| formula | system | method | remark | result |
|---|---|---|---|---|
| dissociation of adsorbed CH3CH2OH into CH2CH2OH* and H* on Ru(0001) bearing 2.9 trimethylenemethane per nm² | 1.02 nm² cell, tmm: trimethylenemethane | rev-vdW-DF2 | this method missed its lab check on clean surfaces' barriers | activation barrier relative to the adsorbed reactant 1.32 eV; activation energy of the reverse reaction from the separately adsorbed products 0.90 eV; transition-state level on the energy profile, with the gas-phase reactant as zero 1.00 eV |
| elementary step SiH(CH3)3* → Si(CH3)3* + H* on F-covered Mo(110) with 10.7 preadsorbed F atoms per nm² | lateral cell area: 1.12 nm² | optB88-vdW//rev-vdW-DF2 | the same calculation in rev-vdW-DF2 missed its lab check on clean surfaces' barriers; the layer rearranges into a higher form than its reference, and a lower one may exist; the layer has a lower arrangement that the search missed | activation barrier relative to the adsorbed reactant 0.27 eV |